DFT results

Crystal; Symmetry; Theory; Hole mass (harmonic mean over directions) [m_e]
Cd₄SiGe₃N₈; No. 81; r²SCAN; 1.153